First-principles data

[PBEsol] cubic cesium antimonide, uniaxially strained by -2.4% along [110]: average volume per atom = 45.9 Å³ per atom